Ba$_{3}$Ti$_{3}$O$_{12}$B$_{2}$ (P$\bar{6}$2m, #189) was studied in r2SCANh, where its formation energy from the elements equals -3.24 eV atom⁻¹.
Cr$_{14}$GaTe$_{28}$ (P$\bar{3}$, #147) was studied in r2SCAN+rVV10, where its formation energy from the elements equals -0.37 eV atom⁻¹.
Fe$_{5}$O$_{7}$ (Cm, #8) was studied in r2SCAN+U, where its formation energy from the elements equals -1.54 eV atom⁻¹.
Within DFT (r2SCAN), B2 IrLu is found to have a formation energy from the elements of -0.99 eV atom⁻¹. Experimentally, it has a formation enthalpy of -171 kJ/mol (298 K, high temperature calorimetry).
CuZr$_{2}$As (P2$_{1}$/m, #11) was studied in DFT (r2SCAN), where its formation energy from the elements equals -0.81 eV atom⁻¹.
Li$_{3}$GeTeSe$_{2}$ (P2$_{1}$/c, #14) was studied in r2SCAN+rVV10, where its formation energy from the elements equals -0.92 eV atom⁻¹.
Cu$_{7}$Ni$_{5}$ (Cmmm, #65) was studied in DFT (r2SCAN), where its formation energy from the elements equals 0.04 eV atom⁻¹.
Ir$_{2}$MgO$_{6}$ (P321, #150) was studied in DFT (r2SCAN), where its formation energy from the elements equals -1.26 eV atom⁻¹.